Simulation summary

Crystal & Symmetry & System & Functional & Remark & Result \\
\hline
the aqueous conversion of [Ce(C2O4)2(OH)(H2O)4]²⁻ (capped square antiprismatic, doublet, ligand bound by 4 carboxyl O) to [Ce(C2O4)2(OH)(H2O)]²⁻ (trigonal prismatic, doublet, ligand bound by 4 carboxyl O) & - & balanced by liquid water; ligand, in any protonation state: oxalate & ωB97M-V/SMD//B3LYP-D4 with 12 explicit outer waters and a learned potential's vibrations & not checked against measurements; unsure by about 10 kJ/mol & standard free energy change ΔG° at 25 °C 45.0 kJ mol⁻¹ \\
V_O carrying 2 extra F atoms near the amorphous SiO2/orthorhombic Hf0.5Zr0.5O2(100) interface & - & d = 0.7 Å from interface 1, in the o-Hf0.5Zr0.5O2 region & HISS & one site in one model; a lower state of another sort isn't counted; not checked against measurements & binding energy (positive if bound) relative to 2 free F atoms (Fermi level at the VBM of orthorhombic Hf0.5Zr0.5O2) 1.19 eV; binding energy (positive if bound) relative to 2 free F atoms (Fermi level at mid-gap of orthorhombic Hf0.5Zr0.5O2) 7.64 eV \\
metathesis reaction SiH2I2 + AlI3 → SiHI3 + AlHI2 in the gas phase & - & - & PW6B95-D3(BJ)//ωB97X-D3(BJ) & not checked against measurements; the saddle lies below the separated products & enthalpy of activation at 298 K (singlet pathway, from separated reactants) 52.0 kJ mol⁻¹ \\
glassy InGaZnO4 & - & Zn atom (bonded to 5 O; 3.48 Å from the defect) at an O vacancy holding one H (charge -1; as H on metal; the missing O was bonded to 1 In, 2 Ga and 1 Zn; nearest metals Zn at 1.9 Å, Ga at 1.9 Å, In at 2.5 Å, Ga at 2.9 Å and Ga at 3.1 Å) & LAK on r²SCAN geometries & such values missed their lab check; a learned potential made the glass; it may ionize in a larger cell; metals trap two of the electrons, and in HSE06 such forms are almost never as stable as charge +1; includes a lasting rearrangement of the glass & ⁶⁷Zn quadrupolar coupling constant C_Q 22.3 MHz \\
interstitial H near the interface of pseudomorphic Al0.5Ga0.5N on GaN(0001) & - & 2.4 Å into the Al0.5Ga0.5N from interface 1, the Ga face, (0001), of GaN against Al0.5Ga0.5N, bonded to 1 N at charge +1, bonded to 1 Al + 2 Ga at charge -1 & r²SCAN & one site in one model; shallow levels aren't counted & stable charge state at the VBM of GaN 1 e; stable charge q at the GaN conduction-band edge Fermi level position -1 e \\
bare ruthenium (0001) substrate & - & band of the skeletal bend at C bonded to Co, O and three Ru (one mode per cell) at the reacting site after the step CoCp(CO)2 → Co(C5H5)(CO)* + CO*, cell area 1.0 nm² & r²SCAN+rVV10 & not checked against measurements; the product may have lower forms & integrated IR absorption intensity per cell, polarised along the surface normal 0.0 km/mol \\
monoclinic zirconium dioxide & - & iron-for-zirconium substitution, μ_tot(q = -1) = 5 μB, μ_tot(q = -2) = 4 μB & r²SCAN & the host also self-traps holes; such barriers missed their lab check, and real ones can be far lower & classical barrier for hole capture at charge state -2 (configuration-coordinate diagram) 1.74 eV; Marcus activation energy for hole capture by the defect in charge state -2 1.65 eV \\
Si0.5Ge0.5(100), with OH on each dimer's Si and H on its Ge, on alternate sides of the row & - & C atom (in C2H4; bonded to 2 H and C, and to Si of the surface) of reacted C2H4 (inserted into a surface Ge-Si bond), coverage 0.82 per nm² & r²SCAN ΔSCF on r²SCAN+rVV10 geometries & one random arrangement of the alloy; other products may be lower & C 1s binding energy (referenced to the vacuum level of the adsorbate-free surface, calibrated to one measured line) 288.43 eV \\
AlN(0001) with 75% F coverage relative to the top-layer Al sites & - & Zn atom (bonded to 2 C, and to F and 2 Al of the surface) of intact adsorbed ZnEt2, 1.00 nm⁻² coverage & r²SCAN ΔSCF on r²SCAN+rVV10 geometries & its lab check passed, but had no case like this; the slab has an unscreened polarization field; the slab's own field lowers the top's lines by roughly 0.55 eV against the substrate's; its calibration, in a metal, may not carry over; at best metastable, as a reacted form is lower; a bond of the surface opens & Zn 2p3/2 binding energy (referenced to the vacuum level of the adsorbate-free surface, calibrated to one measured line) 1029.43 eV \\
HfZrO4 (HZO) & Pc & complex formed by a strontium-for-hafnium substitution and a tantalum-for-hafnium substitution, polar orthorhombic phase, Hf and Zr in alternate (001) planes, charge -2, spin 1/2, about C1 symmetry, nucleus: O with 1 Ta at 2.13 Å, 2 Zr at 2.17 to 2.20 Å and 1 Hf at 2.24 Å, 2.13 Å from the atom with the most spin & HSE06 & - & ¹⁷O hyperfine coupling (A_xx + A_yy + A_zz)/3 0.99 MHz; ¹⁷O anisotropic hfi parameter (A∥ − a)/2 -3.81 MHz; C_Q(¹⁷O) 0.91 MHz; EFG asymmetry parameter η 0.54; site spin magnetisation (Voronoi-cell integration) 0.041 electrons; p contribution to the site's PAW-sphere spin magnetisation 0.008 electrons \\
missing O atom near the SiO2-on-4H-SiC interface on the polar faces (model 3) & - & depth 0.8 Å in a-SiO2 from interface 1, on Si-face 4H-SiC (0001), site with 2 Si bonds & r²SCAN & one site in one model; shallow levels aren't counted & q (stable for all E_F in the 4H-SiC gap) 0.00 e \\
SrHfO3 (perovskite, 8 f.u. cell, 1 C in place of Hf) & - & P1, fully optimized at zero pressure & DD-PBE0 on r²SCAN+rVV10 geometries & not checked against measurements & calculated energy gap 6.58 eV \\